When orthorhombic GaTlTeSe (No. 40) is calculated with DFT (PBEsol), the ΔE relative to the Ima2 configuration is -1.808 meV per atom.

We ran PET-MAD-S 1.6 (machine-learned potential) on ZrWC (P42/mcm) and found that its ΔE relative to the Ima2 configuration is 2.389 meV per atom.